| compound | symmetry | case | method | work function [eV] |
|---|---|---|---|---|
| LaAu2 | Imma | (110) surface, 7.8 Å film | hybrid DFT (HSE06) | 3.34 |
| Ti4SnC2Se (11-20) surface | #187 | 8.0 Å film | DFT (r2SCAN) | 3.89 |